Computed values

| formula | space group | system | functional | remark | formation energy with Fermi level in mid gap [eV] |
|---|---|---|---|---|---|
| SrCa3Hf4O12 | Pm | Hf on Ca's site, site 1a at 0.48 0 0.51, in the growth that favours it most | r²SCAN with HSE06 band edges | further charges may be stable | -2.07 |